DFT results

## intermetallic MoAl12 (#204), neutral interstitial Al, 26-atom cell, Mo-rich
DFT-LDA results
remark: doubtful: it includes the strain energy of another functional's geometry
energy of formation: 1.50 eV

## Cd4Se3S (P-43m), neutral S-on-Se antisite, 32-atom cell, from the pure elements
MACE-MPA-0 (machine-learned potential) results
energy of formation: 0.01 eV

## cadmium zinc telluride CdZnTe2 (#156), neutral interstitial O atom, 36-atom cell, from the pure elements
SevenNet-0 (machine-learned potential) results
energy of formation: -0.35 eV

## cubic Laves phase Mo2Zr, neutral Mo antisite on the Zr site, 24-atom cell, Mo-rich
DFT-LDA results
remark: doubtful: it includes the strain energy of another functional's geometry
energy of formation: 1.74 eV

## indium gallium aluminum sulfide In2GaAlS6 (#146), neutral vacancy on the S sublattice (site 2 of 2), 30-atom cell, from the pure elements
DFT (PBEsol) results
energy of formation: 1.91 eV

## chalcopyrite CuGaS2 (#122), neutral interstitial H atom, 32-atom cell, from the pure elements
vdW-DF-C09 results
remark: doubtful: it includes the strain energy of another functional's geometry
energy of formation: 1.50 eV

## AlB2-type B2Ti (#191), neutral vacancy on the B sublattice, 24-atom cell, Ti-rich
TPSS results
remark: doubtful: it includes the strain energy of another functional's geometry
energy of formation: 2.03 eV

## Hf3S4Se4Ti (#156), neutral vacancy on the Se sublattice (site 3 of 4), 48-atom cell, from the pure elements
PBE+D3(BJ) results
remark: doubtful
energy of formation: 2.24 eV

## AsClO4Y4 (#10), neutral vacancy on the O sublattice (site 2 of 2), 30-atom cell, from the pure elements
MACE-MPA-0 (machine-learned potential) results
energy of formation: 6.63 eV

## GeSi7 (#146), neutral interstitial Ge, 32-atom cell, Si-rich
DFT (PBE) results
energy of formation: 1.45 eV

## MoS4Te4W3 (#6), neutral interstitial H atom, 24-atom cell, from the pure elements
PET-OMat-S (machine-learned potential) results
remark: doubtful: it includes the strain energy of another functional's geometry
energy of formation: 0.78 eV

## BN (#187), neutral vacancy on the B sublattice (site 1 of 2), 48-atom cell, B-rich
DFT-LDA results
remark: doubtful: it includes the strain energy of another functional's geometry
energy of formation: 10.63 eV